When ScIrB (space group C2/m) is calculated with the learned potential PET-MAD, at its own relaxed structure and not DFT's, the MLIP-relaxed volume is 13.24 Å3/atom, the formation energy from a machine learning potential at its own optimized geometries is -0.875 eV/atom and the machine-learned force field energy above the hull of competing phases at MLFF-optimised geometries is 98 meV per atom.

We ran r²SCAN on the Nb-W-Mn compound NbWMn4 (space group P63mc, No. 186) and found that its K0 is 120 GPa.

When Ga2Ge3Bi5 (space group P1, No. 1) is calculated with r²SCAN+rVV10, the net spin moment is 0.00 Bohr magnetons per atom.

We ran r²SCAN+U+rVV10 on AgFeO(SeO3) (space group Pnma) and found that its volume per atom is 12.7 Å3/atom.

When Sc2Be2C2S (space group R-3m) is calculated with HSE06, the calculated bandgap is 1.10 eV.

When Cs4BiCu6SbF22 (space group Cm, No. 8) is calculated with r²SCAN+U (remark: the magnetic order is undecided), the maximum local magnetic moment is 0.81 μ_B, the magnetic polarization J is 0.04 T and the energy change from FM to the most stable non-FM ordering is -22 meV per magnetic atom.

We ran r²SCAN+rVV10 on SrYSnSb3 (space group P-3m1) and found that its net spin moment is 0.00 Bohr magnetons per atom.

We ran r²SCAN on ZnZrN (space group P3m1) and found that its ρ_calc is 6.24 g/cm³, its decomposition energy (negative if stable) is 631 meV per atom, its cohesive energy (E_coh) is 4.65 eV/atom and its total DOS at the Fermi energy is 0.38 per eV per atom.

When Cr3Ti2S6 (chromium titanium sulfide) (space group R-3, No. 148) is calculated with r²SCAN, the G is 66 GPa and the E is 158 GPa.

When ordered CuTe0.2S0.8 (space group R3m, No. 160) is calculated with r²SCAN+rVV10, the E_f is -0.22 eV/atom.

When GaGe2As (space group R3m, No. 160) is calculated with r²SCAN, the K0 is 71 GPa.

We ran r²SCAN on InW2N5 (indium tungsten nitride) (space group Cmcm, No. 63) and found that its ρ_calc is 8.89 g/cm³, its decomposition energy (negative if stable) is 178 meV per atom and its cohesive energy (E_coh) is 5.49 eV/atom.

We ran PBEsol on a (110) slab of SrCeBiAuO6 (space group Pm, No. 6) and found that its E_surf is 0.54 J/m².

We ran r²SCAN+U on CoRuO4 (cobalt ruthenium oxide) (space group I41md, No. 109) and found that its G is 116 GPa and its E is 303 GPa.

We ran r²SCAN on Fe4Ni3PtSi16 (space group I4/mmm) and found that its E_f is -0.29 eV/atom.

We ran r²SCAN on ZnSc2S4 (zinc scandium sulfide) (space group P4/mmm, No. 123) and found that its G is 51 GPa and its E is 129 GPa.

We ran r²SCAN+DMFT at 600 K with a fixed double counting, paramagnetic on Cr3GeC (space group Cmcm, No. 63) (double counting: fixed, bands: r2scan, kelvin: 600) and found that its DMFT gap in the paramagnetic phase is 0.0 eV, its long-time μ_loc (DMFT) is 0.97 μ_B and its DMFT instantaneous local magnetic moment is 2.21 μ_B.

When PtTi2O6 (platinum titanium oxide) (space group P42/mnm, No. 136) is calculated with r²SCAN, the volume per atom is 10.6 Å3/atom.

We ran HSE06, with r²SCAN's spin-orbit correction on ordered Cd0.5Zn0.5Te (space group P-4m2, No. 115) (light: sun, lifetime: 1, gap: HSE06, bands: semilocal) and found that its calculated absorber band gap in the cell is 1.56 eV.

When Nd2Zr3N3 (space group P2/c) is calculated with PET-OMat, harmonic, on a structure that the potential relaxed and DFT didn't, the lowest Γ-point optical phonon frequency from a machine-learned potential (negative if imaginary) is -7 cm^-1, the ML-potential frequency of the top Gamma-point phonon excluding the LO shift is 501 cm^-1, the lowest phonon frequency at cell-doubling wavevectors from a machine-learning potential (negative if imaginary) is -22 cm^-1, the largest imaginary phonon frequency from a machine-learning potential (given as negative, 0 if none) is -22 cm^-1 and the phonon ω_max (MLIP) is 501 cm^-1.

We ran r²SCAN+U on WSiO4 (space group I41/a, No. 88) and found that its volume per atom is 9.2 Å3/atom.

We ran r²SCAN on Y3N (yttrium nitride) (space group C2/m, No. 12) and found that its maximum local magnetic moment is 0.23 μ_B, its magnetic polarization J is 0.00 T, its abs((N_↑ − N_↓)/(N_↑ + N_↓)) at EF is 0.00 % and its energy change from FM to the most stable non-FM ordering is -37 meV per magnetic atom.

We ran r²SCAN on ordered Ba1.5Sr0.5ZrReO6 (space group Pn-3m, No. 224) and found that its maximum local magnetic moment is 1.32 μ_B, its magnetic polarization J is 0.00 T and its energy change from FM to the most stable non-FM ordering is -125 meV per magnetic atom.

When ZnSi2Bi2 (space group P1) is calculated with r²SCAN+rVV10, the volume per atom is 25.4 Å3/atom.